DFT results

| Compound | Space group | Case | Theory | Calculated energy band gap [eV] |
|---|---|---|---|---|
| Mn₂Au₄Pd₃ | C2/m | lattice fixed to that of Mn₂Au₄Cu₃ | HISS | 0.0 |